Simulation summary

HSE06 on r²SCAN geometries run on InGaZnO4 in the amorphous phase, Zn atom (bonded to 4 O; 3.32 Å from the defect) at an O vacancy (charge +2; the missing O was bonded to 2 In, 1 Ga and 1 Zn; nearest metals In at 2.3 Å, Zn at 2.4 Å, In at 2.5 Å, Ga at 2.8 Å and Zn at 3.3 Å) (remark: such values missed their lab check; a learned potential made the glass; the sign means little, as η is near 1) finished: quadrupole coupling C_Q of ⁶⁷Zn = -23.0 MHz